Calculated properties

HSE06 on r²SCAN geometries run on amorphous In-Ga-O with In:Ga = 1:5, O atom (neighbours Ga at 1.89 Å (which has 5 O), Ga at 2.04 Å (6 O), Ga at 2.08 Å (5 O), In at 2.09 Å (5 O); 2.72 Å from the defect) at an O vacancy (charge +1; the missing O was bonded to 2 In and 2 Ga; nearest metals Ga at 2.1 Å, In at 2.2 Å, In at 2.2 Å, Ga at 2.6 Å and Ga at 3.1 Å) (remark: not checked against measurements; a learned potential made the glass; this form is never the stable one in HSE06) finished: A_iso(¹⁷O) = -57.2 MHz, ¹⁷O hyperfine principal value (smallest in magnitude) = -46.1 MHz, ¹⁷O HFC tensor principal value of intermediate magnitude = -46.7 MHz, largest-magnitude principal component of the oxygen-17 hyperfine interaction = -79.0 MHz
HSE06 on r²SCAN geometries run on cubic gallium arsenide (F4̄3m, no. 216), silicon on the arsenic sublattice at the Ga-core 30° Shockley partial dislocation, Burgers vector 1/6⟨112⟩, line along ⟨110⟩, glide plane (111), core structure: glide set, with its core atoms paired along the line, one defect per 16.0 Å of line (remark: the same calculation in r2SCAN missed its lab check in Si; includes the potential of a charged line, which depends on the cell) finished: segregation energy to the dislocation for charge state -1, sign chosen so that positive means attraction = 0.02 eV
RPBE//rev-vdW-DF2 run on the reaction SiHF2* → SiF2* + H* on Si-terminated C54-TiSi2(111) finished: activation energy (Ea) relative to the adsorbed reactant state = 0.19 eV
LAK on r²SCAN geometries run on a-In–Ga–Zn–O with cation ratio In:Ga:Zn = 3:1:2, O atom (bonded to 2 In and 1 Zn; 2.48 Å from the defect) at interstitial H (charge -1; as a hydroxyl; nearest metals Ga at 2.4 Å, In at 2.6 Å, Zn at 2.7 Å, In at 2.7 Å and In at 2.9 Å) (remark: such values missed their lab check; a learned potential made the glass; metals trap two of the electrons, and in HSE06 such forms are almost never as stable as charge +1; includes a lasting rearrangement of the glass) finished: ¹⁷O quadrupole coupling constant (C_Q) = 5.09 MHz
PBEsol run on B2 MgAg (remark: not checked against measurements) finished: total Fermi surface area, summed over both spins = 33.7 Å⁻², mean Fermi velocity vF = 13.5 ×10⁵ m/s, g(EF), electronic density of states per atom at the Fermi level = 0.282 states/(eV atom)
PBE0-D3(BJ) run on the gas-phase reaction BiH2(NEtMe) → BiH + HNEtMe finished: imaginary frequency of the transition state (absolute value) = 1391 cm⁻¹, TS Bi-H bond distance (cleaving bond) = 1.859 angstrom, TS Bi-N bond distance (cleaving bond) = 2.295 angstrom, TS N-H bond distance (bond being made) = 1.563 angstrom
LDA run on wurtzite Al₀.₈₃Sc₀.₁₇N alloyed with La at 4.17% of the cation sites, fully relaxed, single Al₃₈Sc₈La₂N₄₈ SQS (remark: the same calculation in r2SCAN+rVV10 missed its lab check) finished: square of the thickness-mode electromechanical coupling factor kt = 12.3 %
a mean-field microkinetic model on rev-vdW-DF2 (worse than guessing on published processes) run on molybdenum thermal ALD on Mo(110), precursor MoCl₄, second reactant CH₃CH₂I, third reactant H₂, doses: 10 Pa for 2 s then 100 Pa for 10 s then 100 Pa for 10 s, with 5 s purges (remark: this model missed its lab check; by-products leave only because the model's crowding weakens their binding; self-limited growth) finished: net growth per cycle (GPC) of Mo at 400 °C = 0.51 atoms/nm²
PBEsol run on antipolar orthorhombic (Pbca) ZrO2 with Ca on 3.12% of the cation sites and compensating vacancies on 1.56% of the O sites, clamped to the polar phase's (001) plane at +3% biaxial strain, in its own lowest orientation, one quasi-random Zr31CaO63 cell (remark: not checked against measurements) finished: shortest edge length of the pseudo-cubic unit cell = 4.908 angstrom, intermediate edge length of the pseudocubic cell = 5.206 angstrom, longest pseudocubic lattice constant = 5.417 angstrom
r²SCAN+rVV10 run on bare Ru(0001) surface, band of the up-and-down vibration of H bonded to three Ru (one mode per cell) at the reacting site after the step EtSH → SEt* + H* (EtSH dissociates at a bond to H), cell covering 1.0 square nanometres (remark: not checked against measurements; the product may have lower forms) finished: IR band intensity per simulation cell (electric field along the surface normal) = 0.0 km/mol
rev-vdW-DF2 run on loss of one Br atom from adsorbed SiH₂Br to the surface, forming SiH₂* and Br*, on Si-terminated MoSi₂(112) in the tetragonal phase (remark: this method missed its lab check) finished: activation energy (Ea) relative to the adsorbed reactant state = 0.46 eV
detailed balance with unit sticking on rev-vdW-DF2 run on HF adsorbate on the Al/Ir-terminated IrAl(110) facet (remark: this method missed its lab check on binding energies) finished: log10 of the thermal desorption rate constant k_des in s⁻¹ at 200 °C = 11.8, log10 of the thermal desorption rate constant k_des in s⁻¹ at 300 °C = 12.3, log10 of the thermal desorption rate constant k_des in s⁻¹ at 400 °C = 12.6
scalar-relativistic r²SCAN run on N + V system (two neutral atoms in free space), positive sign corresponds to δ+ on V, lowest electronic state obtained finished: electric dipole moment μ(r = 0.35 Å) = 0.66 D, electric dipole moment μ(r = 0.4 Å) = -0.29 D, electric dipole moment μ(r = 0.45 Å) = -1.56 D, electric dipole moment μ(r = 0.5 Å) = -2.20 D, electric dipole moment μ(r = 0.6 Å) = -2.95 D, electric dipole moment μ(r = 0.7 Å) = -3.18 D
DD-PBE0 on HSE06 geometries run on silicon, substitutional chromium dopant (Cr_Si), charge -1, spin 3/2, about C3v symmetry, nucleus: Si with 3 Si at 2.32 Å and 1 Cr at 2.43 Å, 2.43 Å from the atom with the most spin (remark: the isotropic part lacks core polarization) finished: ²⁹Si Fermi contact term = 33.5 MHz, anisotropic ²⁹Si hyperfine constant b (A∥ = a + 2b) = -0.37 MHz
r²SCAN + Kubo-Greenwood on PBEsol geometries run on Mo₃₀Si₄₅N₂₅ with an amorphous structure, rapidly cooled from the melt, vibrations excluded (remark: this method missed its lab check on glasses; the true value may be far higher, owing to localization; such Si-rich glasses come out far too low; a learned potential made the glass) finished: ρ0 = 477 μΩ-cm
PBEsol ΔSCF on r²SCAN+rVV10 geometries run on α-cristobalite SiO₂(101) with 4.9 Q³ silanols/nm², C atom (in CH3Cl3Ta; bonded to 3 H and Ta) of the adsorbed product of the step O-TaCl4* + AlMe3 → O-TaMeCl3* + AlMe2Cl (earlier: TaCl5 binds at O-H and loses Cl as HCl), θ = 0.61 nm⁻² (remark: not checked against measurements; the product may have lower forms) finished: C 1s BE shift from the vapor-phase AlMe3 value for C with bonds to 3 H and Al = 0.06 eV
scalar-relativistic MP2 run on an isolated pair of neutral Cs and Pb atoms, lowest electronic state found, classical scattering by the repulsive part of the potential, by centre-of-mass energy (remark: not checked against measurements) finished: σm at 100 eV = 6.56 Å², σm at 300 eV = 4.17 Å², σm at 1000 eV = 2.40 Å², σm at 3000 eV = 1.33 Å²
r²SCAN+rVV10 run on zinc blende Al₀.₈₃Sc₀.₁₇N with compensating cation and N vacancies on 2.08% and 2.08% of their respective sites, fully relaxed, single Al₃₉Sc₈N₄₇ SQS finished: mean atomic charge of Al from Bader analysis = 2.48 e, mean atomic charge of Sc from Bader analysis = 1.87 e, mean atomic charge of N from Bader analysis = -2.38 e
BEEF-vdW on rescaled rev-vdW-DF2 geometries run on single Ta-for-Pt substitution 4.0 Å under the terminating Si plane of PtSi(011), indexed with b < a < c (remark: the same calculation in rev-vdW-DF2 missed its lab check on pure metals) finished: E_sub (Ta replacing Pt, solid Ta and Pt as references) = 1.07 eV
LAK on r²SCAN geometries run on a-In–Ga–Zn–O with cation ratio In:Ga:Zn = 2:1:2, O atom (neighbours Ga at 1.78 Å (which has 4 O), Ga at 1.85 Å (4 O), In at 2.16 Å (6 O); 2.92 Å from the defect) at an O vacancy (charge +2; the missing O was bonded to 1 In and 2 Ga; nearest metals Ga at 2.6 Å, In at 2.7 Å, Ga at 2.8 Å, Zn at 3.3 Å and Ga at 3.3 Å) (remark: such values missed their lab check; a learned potential made the glass) finished: ¹⁷O quadrupole coupling constant (C_Q) = -4.03 MHz, quadrupolar asymmetry parameter ηQ = 0.45
r²SCAN+rVV10 run on single Cu adatom on W(110) with 0.25 ML Ge substituted into the top layer (remark: the added element's arrangement is assumed) finished: shortest adatom–W bond length at the global-minimum site = 2.57 angstrom, perpendicular height over the clean surface's highest atom, in the most favorable site = 1.65 angstrom, net atomic charge from Bader analysis at the most stable site = -0.22 e, absolute Hirshfeld spin moment of the adatom at its most stable site = 0.00 μ_B
harmonic transition-state theory on r²SCAN+rVV10//rev-vdW-DF2 run on the reaction H2* → 2 H* on Al/Ni-terminated NiAl(110) precovered with 12.8 Al per nm², 0.94 nm² cell (remark: the same calculation in rev-vdW-DF2 missed its lab check on clean surfaces' barriers) finished: log10 k_fwd (s⁻¹) at 200 °C = 0.1, log10 k_fwd (s⁻¹) at 300 °C = 1.8, log10 k_fwd (s⁻¹) at 400 °C = 2.9, log10 of the site-normalized backward rate constant in s⁻¹ at unit coverages, 300 °C = 3.0, log10 of the reaction probability per gas-surface collision at 300 °C = -9.8
r²SCAN run on InGaZnO₄ (amorphous, quench rate = 3 K/ps), 96 O atoms, undefected host, quenched structure no. 1 (remark: not checked against measurements; a learned potential made the glass) finished: initial-state ⟨ΔEB⟩ for O 1s (7 sites coordinated by 2 In, 1 Ga and 1 Zn, relative to ⟨EB⟩ of all O sites) = -0.08 eV, initial-state O 1s BE shift vs. the overall O mean, averaged over the 6 atoms with 2 In and 1 Zn nearest neighbors = -0.38 eV, initial-state O 1s BE shift vs. the overall O mean, averaged over the 3 atoms with 2 In and 2 Zn nearest neighbors = 0.09 eV, initial-state O 1s BE shift vs. the overall O mean, averaged over the 5 atoms with 3 In and 1 Ga nearest neighbors = 0.24 eV, initial-state O 1s BE shift vs. the overall O mean, averaged over the 3 atoms with 3 In and 1 Zn nearest neighbors = 0.12 eV, initial-state O 1s BE shift vs. the overall O mean, averaged over the 6 atoms with 1 In and 2 Ga nearest neighbors = 0.08 eV
r²SCAN with semicore states run on amorphous In2O3, O atom (bonded to 4 In at 2.10 to 2.31 Å), defect-free, quenched sample 3 (remark: such values missed their lab check; a learned potential made the glass) finished: ¹⁷O quadrupole coupling constant (C_Q) = 1.51 MHz
ωB97M-V/SMD//B3LYP-D4 run on the aqueous cleavage of the Si-N bond of Si(OH)3-NHSiH3 (a cluster model of silicon nitride) by NH2OH (by its O), 3 further explicit waters, etchant at 1 mol/L, associative path (remark: this method missed its lab check) finished: electronic energy change from the isolated reactants to the product complex = -56.4 kJ mol⁻¹
r²SCAN+rVV10 run on interstitial N at the coincidence interface of Al-terminated θ-CuAl2(001) with two sheets of graphene, area per solute 1.08 nm², commensurate at 3:20 surface cells, twist angle of 15°, in-plane strains of 3.5% and -0.4% in the graphene (remark: not checked against measurements; an idealized interface, with no sites tried inside the graphene; may not be fully relaxed) finished: free-surface segregation energy (interstitial, bulk CuAl₂ reference, solute on the CuAl₂ fracture face, negative = binding) = -0.05 eV
r²SCAN run on ScGe2 (Cmcm), r2SCAN structure, axes c < a < b finished: specific Sharvin conductance, (001) plane = 0.709 ×10¹⁵ S/m², specific Sharvin conductance, (100) plane = 0.594 ×10¹⁵ S/m², specific Sharvin conductance, (010) plane = 0.439 ×10¹⁵ S/m², specific Sharvin conductance, (110) plane = 0.588 ×10¹⁵ S/m², specific Sharvin conductance, (101) plane = 0.631 ×10¹⁵ S/m², specific Sharvin conductance, (011) plane = 0.703 ×10¹⁵ S/m²
HSE06 on r²SCAN geometries run on a-In–Ga–Zn–O with cation ratio In:Ga:Zn = 1:3:2, O atom (bonded to 1 In and 2 Zn; 1.62 Å from the defect) at interstitial H (charge +1; as a hydroxyl; nearest metals Zn at 2.4 Å, Ga at 2.4 Å, In at 2.7 Å, Zn at 3.1 Å and In at 3.1 Å) (remark: such values missed their lab check; a learned potential made the glass) finished: ¹⁷O quadrupole coupling constant (C_Q) = 4.03 MHz
rev-vdW-DF2 run on CH₃CH(C)CH₃ adsorbate on the Al/Co-terminated CoAl(110) facet finished: d(C_ads–Co_surf), shortest = 1.83 angstrom, d(C_ads–Al_surf), shortest = 2.40 angstrom, longest carbon-carbon bond length in the adsorbate = 1.54 angstrom
r²SCAN run on a-In–Ga–Zn–O with cation ratio In:Ga:Zn = 5:1:3, O atom (neighbours Zn at 2.05 Å (which has 5 O), Zn at 2.21 Å (4 O), In at 2.23 Å (6 O), In at 2.37 Å (6 O); 2.5 Å from the defect) at interstitial H (charge 0; as H on metal; nearest metals Zn at 1.7 Å, In at 2.2 Å, Zn at 2.6 Å, Ga at 3.0 Å and Ga at 3.2 Å) (remark: a learned potential made the glass; the structure isn't a minimum in HSE06; this form is never the stable one in HSE06) finished: s-orbital spin population in the atom's PAW sphere = 0.005 electrons, α minus β p-electron population in the atom's PAW sphere = 0.131 electrons
optB88-vdW//rev-vdW-DF2 run on elementary step CNH* → CN* + H* on the Si-terminated (011) surface of MnP-type RhSi (axes b < a < c) (remark: not checked against measurements) finished: ΔE_rxn (species adsorbed separately) = -0.16 eV
PBEsol run on indium phosphide, indium-site gold (Au_In), neutral defect with 2 unpaired electrons (remark: from a small supercell, whose images affect the defect strongly; sensitive to a small gap between the defect's levels) finished: smallest eigenvalue of the on-site force-constant matrix of Au = 5.4 eV/Å², Au self-force constant in the principal direction of intermediate stiffness = 5.4 eV/Å², on-site force constant of Au along the stiffest direction = 6.8 eV/Å²